m-hafnium dioxide, nearest-neighbor N_O–Y_Hf pair, C1-symmetric defect at the 3-fold O site, q = +4 by PBEsol at r2SCAN's lattice → mean distance from N to 2 O neighbours (for the defect's N) 1.274 Å